Formula & Symmetry & System & Functional & Remark & Result \\
\hline
S/Rh(110) (single adatom) & - & - & r²SCAN+rVV10 & not checked against measurements; the slab's magnetism may be an artefact & adsorption energy from the free atom (negative if bound) -5.746 eV \\
the gas-phase abstraction Ru(dmbd)(CO)3 + F → Ru(CH3C(CH2)C(CH2)CH2)(CO)3 + HF & - & dmbd: 2,3-dimethylbutadiene & PBE0-D3(BJ)//ωB97X-D3(BJ) & the same calculation in ωB97M-V missed its lab check on transition metals' reaction enthalpies & reaction enthalpy at 298 K -173.2 kJ/mol \\
the reaction Mo(N(CH3)2)4* → Mo(CH3NCH2)(N(CH3)2)3* + H* on Mo(321) precovered with 6.6 CO per nm² & - & 1.67 nm² cell & harmonic transition-state theory on optB88-vdW//rev-vdW-DF2 & the same calculation in rev-vdW-DF2 missed its lab check on clean surfaces' barriers; the layer rearranges into a higher form than its reference, and a lower one may exist; may be too fast, as any rise to the separated fragments isn't counted & log10 of the forward rate constant in s⁻¹ (200 °C) 7.3; log10 of the forward rate constant in s⁻¹ (300 °C) 8.3; log10 of the forward rate constant in s⁻¹ (400 °C) 9.0 \\
monoclinic O2Zr & - & Se dopant on an O site, O site, CN = 4 (Zr), d_avg = 2.21 Å, M = 0 μB (q = +4), 1 μB (q = +3), metastable at q = +3 & HISS & it has rearranged away from the named sites; one charge is never the lowest (negative U); the carrier changes its orbital on the way; the host also self-traps holes; such barriers missed their lab check, and real ones can be far lower & classical capture barrier from the configuration-coordinate curves (hole capture at charge +3) 0.16 eV; Marcus capture barrier (hole capture at charge +3) 0.17 eV \\
β-Si3N4(10-10) with 4.5 NH2 and 4.5 NH per nm², after adsorbing 6.0 HF per nm² & - & 1.32 nm² cell & HSE06//r²SCAN+rVV10 & - & highest occupied level of the slab's upper half (relative to vacuum) -5.16 eV; lowest unoccupied level of the slab's upper half (relative to vacuum) -0.62 eV \\
amorphous mixed oxide of indium, gallium and zinc in the atomic proportions 1:3:6 & - & Zn atom (bonded to 4 O; 2.33 Å from the defect) at interstitial H (charge +1; as a hydroxyl; nearest metals Zn at 2.3 Å, Zn at 2.4 Å, Ga at 2.5 Å, Zn at 2.6 Å and Ga at 2.7 Å) & LAK on r²SCAN geometries & such values missed their lab check; a learned potential made the glass & quadrupole coupling C_Q of ⁶⁷Zn 17.0 MHz \\
HfSiO4 & I41/amd & F on O's site next to F on O's site, charge +1, spin 1/2, about C2 symmetry, nucleus: O with 1 Si at 1.63 Å and 2 Hf at 2.13 to 2.24 Å, 3.41 Å from the atom with the most spin, mean of 2 alike & r²SCAN on HSE06 geometries & this charge is never the stable one; in a test radical the isotropic part was over 25% off the all-electron value & isotropic ¹⁷O hyperfine coupling a -13.9 MHz; axial ¹⁷O hyperfine coupling b (A∥ = a + 2b) -2.73 MHz \\
cleavage by aqueous H3PO4 of the P–O bond in the PSG cluster model PO(OH)2-OPO(OH)2 & - & with 3 extra explicit water molecules and 1 M etchant, via an associative route & PBE0-D3(BJ)/SMD//B3LYP-D4 & this method missed its lab check & Gibbs energy barrier at 25 °C (largest rise from the reactants or any minimum reached first) 113.1 kJ/mol; log10 of the Eyring rate per bond in s⁻¹ (25 °C, 1 mol/L of etchant) -7.0 \\
Zn/Si co-substituted wurtzite AlN with cation-site fractions of 16.7% Zn and 16.7% Si & - & (0001) epitaxial film, -2% biaxial strain, alloy modeled by one Al32Zn8Si8N48 SQS, polarization reversal of 48 formula units along the lowest path found without constraints & r²SCAN+rVV10 & not checked against measurements & switching barrier 97.4 meV per formula unit \\
V_Ga near the interface of SiO2 on polar Al0.25Ga0.75N surfaces & - & in Al0.25Ga0.75N, 3.9 Å from interface 2 (Al0.25Ga0.75N (000-1), N face, against SiO2), 4 N neighbours & TASK & one site in one model; one charge is only metastable; the defect moves or rebonds away from this site; includes a wider rearrangement of the stack; not converged with the cell's size; the same calculation in HSE06 missed its lab check & transition level above valence band of Al0.25Ga0.75N (+4/+3) -0.42 eV \\
amorphous In-Ga-O with In:Ga = 3:1 & - & In atom (bonded to 5 O; 3.64 Å from the defect) at an O vacancy holding two H (charge +2; as one H on metal and a hydroxyl; the missing O was bonded to 2 In and 2 Ga; nearest metals Ga at 1.8 Å, In at 2.4 Å, Ga at 2.4 Å, In at 2.4 Å and Ga at 3.4 Å) & DFT-r2SCAN & not checked against measurements; a learned potential made the glass; without the cell's charged background, about 0.2 eV higher per unit of positive charge; with the core hole its sign may differ & initial-state In 1s binding-energy shift (relative to its element's mean in the defect-free film) -0.10 eV; initial-state In 1s binding-energy shift (relative to the same atom without the defect) 0.16 eV \\
O vacancy near the interface of SiO2 on Si3N4 (model 2) & - & layer: amorphous SiO2, distance from interface 1: 5.4 Å, bonded atoms: 2 Si & HISS & one site in one model; the carrier is trapped on other atoms nearby; its rebonding leaves an atom further out short of a bond; the same calculation in HSE06 missed its lab check & effective correlation energy U (charge +1) -0.88 eV \\
the gas-phase insertion SiH2I2 + SiF2 → SiHF2SiHI2 & - & - & ωB97X-D3(BJ) & - & Si-H distance (broken bond, in the product) 3.19 Å; Si-H Mayer bond order (broken bond, in the product) 0.00; Si-Si distance (new bond in the product) 2.32 Å; Si-Si Mayer bond order (new bond in the product) 0.90; Si-H distance (new bond in the product) 1.48 Å; Si-H Mayer bond order (new bond in the product) 0.94 \\
gas-phase abstraction Rh(EtCp)(cod) + H → Rh(cyclo[CH2CH2CHCHCH2CHCHCH])(EtCp) + H2 & - & cod: 1,5-cyclooctadiene & transition-state theory with Eckart tunneling on r²SCAN-D4//ωB97X-D3(BJ) & not checked against measurements & log10 of the rate constant in cm³ molecule⁻¹ s⁻¹ (100 °C, high-pressure limit) -9.0; log10 of the rate constant in cm³ molecule⁻¹ s⁻¹ (200 °C, high-pressure limit) -9.2; log10 of the rate constant in cm³ molecule⁻¹ s⁻¹ (300 °C, high-pressure limit) -9.4; log10 of the rate constant in cm³ molecule⁻¹ s⁻¹ (400 °C, high-pressure limit) -9.5 \\
hydroxylated α-cristobalite SiO2(101) (single silanols, 4.9 OH/nm²) & - & C atom (in C9H17N2O3Ti; bonded to H, 2 C and Ti) of the adsorbed product of the step O-Ti(C5H5)(NMe2)2* + O3 → O-Ti(NMe2)2(C5H5O3)* (earlier: TiCp(NMe2)3 binds at O-H and loses NMe2 as HNMe2), surface coverage 0.61 nm⁻² & HSE06 ΔSCF on r²SCAN+rVV10 geometries & not checked against measurements; the product may have lower forms & core-level C 1s binding-energy shift (relative to C bonded to H, 2 C and Ti in gaseous TiCp(NMe2)3) -0.31 eV \\
θ-Al2O3 & C2/m & Zn migration by the interstitial mechanism, path: the lowest for long-range travel along one line, charge +2 & DFT-PBEsol & not checked against measurements & migration barrier 0.87 eV; migration volume (positive if pressure raises the barrier) -0.3 Å³; slope of the migration barrier with tensile biaxial strain in the (001) plane -188 meV/%; slope of the migration barrier with tensile strain under uniaxial stress along [100] -38 meV/% \\